Simulation summary

Al2NNb3 (#213), r2SCAN structure by hybrid DFT (HSE06) => mean Fermi velocity v_F 3.04 ×10⁵ m/s
gas-phase reaction Si(CH3)3(OC(CF3)(CHC(CF3)(O))) → Si(CH3)3(OC(CF3)(CHCO)) + CF3 by r2SCAN-D4//PBE0-D3(BJ) (remark: not checked against measurements) => reaction enthalpy at 298 K 310.5 kJ mol⁻¹
methylated a-SiO2 representing SiOCH, with surface densities of 2.8 nm⁻² for Si-CH3 and 1.4 nm⁻² for OH, reaction CHO2* + H2 → HCOOH + H* at a full inhibitor layer of HCOOH (bound by HCOOH + OH* → CHO2* + H2O; 1.4 per nm²), 1.45 nm² cell, gas at 10 Pa by transition-state theory on r2SCAN+rVV10 (remark: this method missed its lab check on layers' densities and losses; one patch of a glass that a learned potential made; the slab may have a lower form) => k_B T² d ln k/dT for the reaction from the adsorbed state at 250 °C 1.81 eV, log10 of the frequency factor for reaction of the adsorbed molecule in s⁻¹ at 250 °C 9.1, lg(k/s⁻¹) for the reaction starting from the adsorbed state, 250 °C -8.4, log10(k_rev/s⁻¹) at 250 °C 2.4, log10 of the reactive uptake coefficient at 250 °C -20.6
water-induced Si–N bond scission in aqueous Si(NH2)3-NHBH2 (a molecular model of SiBN), 3 further explicit waters, in pure water, associative path by ωB97M-V/SMD//B3LYP-D4 (remark: this method missed its lab check) => ΔE_el(separated reactants → reactant complex) -35.3 kJ mol⁻¹, ΔE‡_el (separated reactants → TS1, Si-O bond formation) 31.4 kJ mol⁻¹, electronic energy of INT1 (adduct) relative to the isolated reactants -68.8 kJ mol⁻¹, electronic energy of the second transition state relative to the separated reactants (Si-O forms and H transfer) 12.4 kJ/mol, E_el(INT2, adduct) − E_el(separated reactants) -83.1 kJ mol⁻¹, ΔE‡_elec (separated reactants → TS3, Si–N bond rupture with H transfer) 1.6 kJ mol⁻¹
the gas-phase reaction Hf(allyl)(NMe2)3 → Hf(NMe2)3 + allyl by PBE0-D3(BJ) (remark: not checked against measurements) => bond dissociation enthalpy at 298 K 272.6 kJ mol⁻¹, ΔS of reaction at T = 298 K and p = 1 bar 182 J/(mol K)
Si0.5Ge0.5(100)-(2×1), with one H on each dimer atom, reaction Si-H* + HfCl4 → Si-HfCl3* + HCl (ligand exchange on a hydrogen-ended surface), 1.22 nm² cell by rev-vdW-DF2//r2SCAN+rVV10 (remark: not checked against measurements; one random arrangement of the alloy) => adsorption energy prior to reaction, negative for binding -0.42 eV, reaction energy from separated reactants to separated products 1.33 eV, E_rxn with the gaseous product still adsorbed, relative to the separated reactants 0.97 eV, desorption energy of the volatile product 0.36 eV
elementary step SiH3OC(CF3)(CHC(CF3)(O))* → SiH3* + hfac* over Cu(111), hfac: hexafluoroacetylacetonate by rev-vdW-DF2 (remark: it probably has a faster way to split) => r(O···Si) of the scissile bond in the transition structure 2.33 Å, modulus of the imaginary harmonic frequency of the transition structure on a rigid slab 181 cm⁻¹, net Bader charge on the adsorbate in the activated complex -0.58 e, ZPE correction to E_a,fwd -0.03 eV
adsorbed WOBr on W(110) by r2SCAN+rVV10//rev-vdW-DF2 (remark: the same calculation in rev-vdW-DF2 missed its lab check) => E_ads (negative if bound) -6.86 eV, formation energy ΔE_f with respect to solid tungsten and gaseous HBr, H2O and H2 -2.86 eV